Q: What does HSE06 hybrid DFT give for a C substitutional on Ta in orthorhombic tantalum(V) nitride (on the 8f site with 6 N neighbours at a mean 2.09 Å)?
A: The r_min(C–N), charge state q = +3 is 1.45 Å, the C displacement from the ideal lattice site, charge state +3 is 0.73 Å, the r_min(C–N), charge state q = -1 is 1.37 Å and the C displacement from the ideal lattice site, charge state -1 is 1.10 Å.

Task: estimate the HSE06 hybrid DFT result for a C substitutional on Al in ordered Ga₀.₁₂₅Al₀.₈₇₅N in Cm (an ordered alloy, on the 4b site with 4 N neighbours at a mean 1.89 Å).
Answer: r_min(C–N), charge state q = +1 1.56 Å, C displacement from the ideal lattice site, charge state +1 0.02 Å, r_min(C–N), charge state q = 0 1.48 Å, C displacement from the ideal lattice site, charge state 0 0.61 Å, r_min(C–N), charge state q = -1 1.56 Å and C displacement from the ideal lattice site, charge state -1 0.97 Å